First-principles data

Task: estimate the r2SCAN result for Cu3PtY3 (Imm2).
Answer: intraband plasma frequency 3.81 eV, root-mean-square Fermi velocity 3.97 ×10⁵ m/s, bulk resistivity × electron mean free path 15.0 ×10⁻¹⁶ Ω m², lowest free-carrier plasma energy 3.55 eV, largest intraband plasma frequency 4.29 eV and resistivity × MFP along the best axis 11.9 ×10⁻¹⁶ Ω m²

Task: estimate the r2SCAN result for CrGa2N2V3 (P3m1).
Answer: intraband plasma frequency 2.23 eV, root-mean-square Fermi velocity 2.09 ×10⁵ m/s, bulk resistivity × electron mean free path 23.0 ×10⁻¹⁶ Ω m², lowest free-carrier plasma energy 0.81 eV, largest intraband plasma frequency 2.67 eV and resistivity × MFP along the best axis 16.5 ×10⁻¹⁶ Ω m²

Q: What does r2SCAN give for YZr2 (Cmcm)?
A: The intraband plasma frequency is 2.85 eV, the root-mean-square Fermi velocity is 3.00 ×10⁵ m/s, the bulk resistivity × electron mean free path is 19.6 ×10⁻¹⁶ Ω m², the lowest free-carrier plasma energy is 2.47 eV, the largest intraband plasma frequency is 3.46 eV and the resistivity × MFP along the best axis is 13.6 ×10⁻¹⁶ Ω m².

Q: What does r2SCAN give for Sr2Pt4Zn5 (Fmmm)?
A: The intraband plasma frequency is 3.80 eV, the root-mean-square Fermi velocity is 7.09 ×10⁵ m/s, the bulk resistivity × electron mean free path is 25.7 ×10⁻¹⁶ Ω m², the lowest free-carrier plasma energy is 2.08 eV, the largest intraband plasma frequency is 5.57 eV and the resistivity × MFP along the best axis is 12.9 ×10⁻¹⁶ Ω m².

Task: estimate the r2SCAN+rVV10 result for CaTe3Y2 (P-3m1).
Answer: intraband plasma frequency 3.11 eV, root-mean-square Fermi velocity 5.19 ×10⁵ m/s, bulk resistivity × electron mean free path 30.0 ×10⁻¹⁶ Ω m², lowest free-carrier plasma energy 1.49 eV, largest intraband plasma frequency 3.67 eV and resistivity × MFP along the best axis 22.1 ×10⁻¹⁶ Ω m²

Q: What does r2SCAN give for C3NO3Ti8 (R-3m)?
A: The intraband plasma frequency is 3.22 eV, the root-mean-square Fermi velocity is 2.96 ×10⁵ m/s, the bulk resistivity × electron mean free path is 15.2 ×10⁻¹⁶ Ω m², the lowest free-carrier plasma energy is 2.55 eV, the largest intraband plasma frequency is 3.50 eV and the resistivity × MFP along the best axis is 13.0 ×10⁻¹⁶ Ω m².

Task: estimate the r2SCAN result for AlCr (P4/nmm).
Answer: intraband plasma frequency 3.03 eV, root-mean-square Fermi velocity 3.62 ×10⁵ m/s, bulk resistivity × electron mean free path 19.9 ×10⁻¹⁶ Ω m², lowest free-carrier plasma energy 2.77 eV, largest intraband plasma frequency 3.15 eV and resistivity × MFP along the best axis 17.0 ×10⁻¹⁶ Ω m²

Task: estimate the r2SCAN result for Fe2Pt3W (P4/mmm).
Answer: intraband plasma frequency 4.81 eV, root-mean-square Fermi velocity 5.21 ×10⁵ m/s, bulk resistivity × electron mean free path 11.9 ×10⁻¹⁶ Ω m², lowest free-carrier plasma energy 2.18 eV, largest intraband plasma frequency 5.69 eV and resistivity × MFP along the best axis 8.55 ×10⁻¹⁶ Ω m²

Task: estimate the r2SCAN result for NiSc4Zn (F-43m).
Answer: intraband plasma frequency 1.31 eV, root-mean-square Fermi velocity 1.10 ×10⁵ m/s, bulk resistivity × electron mean free path 35.6 ×10⁻¹⁶ Ω m² and degree of transport spin polarisation -16 %

Task: estimate the r2SCAN result for B6Mo2V3 (Cmmm).
Answer: intraband plasma frequency 4.57 eV, root-mean-square Fermi velocity 3.81 ×10⁵ m/s, bulk resistivity × electron mean free path 10.1 ×10⁻¹⁶ Ω m², lowest free-carrier plasma energy 3.94 eV, largest intraband plasma frequency 4.89 eV and resistivity × MFP along the best axis 8.68 ×10⁻¹⁶ Ω m²

Q: What does r2SCAN+rVV10 give for IrPtS4 (C2/m)?
A: The intraband plasma frequency is 3.39 eV, the root-mean-square Fermi velocity is 4.71 ×10⁵ m/s, the bulk resistivity × electron mean free path is 21.2 ×10⁻¹⁶ Ω m², the lowest free-carrier plasma energy is 2.56 eV, the largest intraband plasma frequency is 3.80 eV and the resistivity × MFP along the best axis is 16.8 ×10⁻¹⁶ Ω m².

Task: estimate the r2SCAN result for CuPd4Zn8 (Pmm2).
Answer: intraband plasma frequency 6.00 eV, root-mean-square Fermi velocity 8.85 ×10⁵ m/s, bulk resistivity × electron mean free path 12.8 ×10⁻¹⁶ Ω m², lowest free-carrier plasma energy 5.24 eV, largest intraband plasma frequency 7.18 eV and resistivity × MFP along the best axis 9.24 ×10⁻¹⁶ Ω m²

Task: estimate the r2SCAN+U result for Ba3Fe2O9Pd (P-3m1).
Answer: intraband plasma frequency 1.02 eV, root-mean-square Fermi velocity 0.87 ×10⁵ m/s, bulk resistivity × electron mean free path 45.5 ×10⁻¹⁶ Ω m², lowest free-carrier plasma energy 0.61 eV, largest intraband plasma frequency 1.18 eV and resistivity × MFP along the best axis 35.9 ×10⁻¹⁶ Ω m²

Q: What does r2SCAN give for BaNi3Si2 (P63/mmc)?
A: The intraband plasma frequency is 4.75 eV, the root-mean-square Fermi velocity is 4.93 ×10⁵ m/s, the bulk resistivity × electron mean free path is 12.4 ×10⁻¹⁶ Ω m², the lowest free-carrier plasma energy is 1.40 eV, the largest intraband plasma frequency is 5.74 eV and the resistivity × MFP along the best axis is 8.76 ×10⁻¹⁶ Ω m².

Q: What does r2SCAN give for Hf2Rh5Ge (Pbam)?
A: The intraband plasma frequency is 2.61 eV, the root-mean-square Fermi velocity is 2.98 ×10⁵ m/s, the bulk resistivity × electron mean free path is 22.7 ×10⁻¹⁶ Ω m², the lowest free-carrier plasma energy is 1.97 eV, the largest intraband plasma frequency is 3.13 eV and the resistivity × MFP along the best axis is 15.5 ×10⁻¹⁶ Ω m².

Q: What does r2SCAN give for As2InPd7Te2 (I4/mmm)?
A: The intraband plasma frequency is 4.79 eV, the root-mean-square Fermi velocity is 7.81 ×10⁵ m/s, the bulk resistivity × electron mean free path is 17.9 ×10⁻¹⁶ Ω m², the lowest free-carrier plasma energy is 2.00 eV, the largest intraband plasma frequency is 5.70 eV and the resistivity × MFP along the best axis is 13.3 ×10⁻¹⁶ Ω m².

Task: estimate the r2SCAN result for Zr12TaIn3 (P4/mmm).
Answer: intraband plasma frequency 2.53 eV, root-mean-square Fermi velocity 2.53 ×10⁵ m/s, bulk resistivity × electron mean free path 20.6 ×10⁻¹⁶ Ω m², lowest free-carrier plasma energy 2.30 eV, largest intraband plasma frequency 2.63 eV and resistivity × MFP along the best axis 18.4 ×10⁻¹⁶ Ω m²

Q: What does r2SCAN give for InNi2Sc8 (C2/m)?
A: The intraband plasma frequency is 1.64 eV, the root-mean-square Fermi velocity is 1.62 ×10⁵ m/s, the bulk resistivity × electron mean free path is 33.5 ×10⁻¹⁶ Ω m², the lowest free-carrier plasma energy is 1.26 eV, the largest intraband plasma frequency is 1.91 eV and the resistivity × MFP along the best axis is 26.0 ×10⁻¹⁶ Ω m².

Q: What does r2SCAN give for Ru2ScSn (P4/mmm)?
A: The intraband plasma frequency is 4.72 eV, the root-mean-square Fermi velocity is 5.45 ×10⁵ m/s, the bulk resistivity × electron mean free path is 14.0 ×10⁻¹⁶ Ω m², the lowest free-carrier plasma energy is 4.50 eV, the largest intraband plasma frequency is 4.82 eV and the resistivity × MFP along the best axis is 13.4 ×10⁻¹⁶ Ω m².

Q: What does r2SCAN give for Ti5Zr (C2/c)?
A: The intraband plasma frequency is 2.36 eV, the root-mean-square Fermi velocity is 2.20 ×10⁵ m/s, the bulk resistivity × electron mean free path is 21.5 ×10⁻¹⁶ Ω m², the lowest free-carrier plasma energy is 2.29 eV, the largest intraband plasma frequency is 2.48 eV and the resistivity × MFP along the best axis is 20.3 ×10⁻¹⁶ Ω m².

Q: What does r2SCAN give for Ge4Ni3RhY2 (P-4m2)?
A: The intraband plasma frequency is 3.55 eV, the root-mean-square Fermi velocity is 4.19 ×10⁵ m/s, the bulk resistivity × electron mean free path is 17.4 ×10⁻¹⁶ Ω m², the lowest free-carrier plasma energy is 2.87 eV, the largest intraband plasma frequency is 3.85 eV and the resistivity × MFP along the best axis is 14.8 ×10⁻¹⁶ Ω m².

Q: What does r2SCAN give for Ir2MnW (P4/mmm)?
A: The intraband plasma frequency is 5.72 eV, the root-mean-square Fermi velocity is 5.60 ×10⁵ m/s, the bulk resistivity × electron mean free path is 9.28 ×10⁻¹⁶ Ω m², the lowest free-carrier plasma energy is 5.70 eV, the largest intraband plasma frequency is 5.77 eV and the resistivity × MFP along the best axis is 8.97 ×10⁻¹⁶ Ω m².

Task: estimate the r2SCAN result for MgCu2-type Fe2Yb.
Answer: intraband plasma frequency 1.93 eV, root-mean-square Fermi velocity 1.56 ×10⁵ m/s and bulk resistivity × electron mean free path 22.0 ×10⁻¹⁶ Ω m²

Q: What does r2SCAN give for Y2RuAuAl4 (Amm2)?
A: The intraband plasma frequency is 3.60 eV, the root-mean-square Fermi velocity is 4.21 ×10⁵ m/s, the bulk resistivity × electron mean free path is 17.5 ×10⁻¹⁶ Ω m², the lowest free-carrier plasma energy is 2.62 eV, the largest intraband plasma frequency is 4.61 eV and the resistivity × MFP along the best axis is 11.2 ×10⁻¹⁶ Ω m².